Calculated properties

O6TeW in P21/c, element: Te by r2SCAN, harmonic -> single-axis r.m.s. atomic displacement √⟨u²⟩ of Te at T = 298 K (r2SCAN meta-GGA) 0.051 angstrom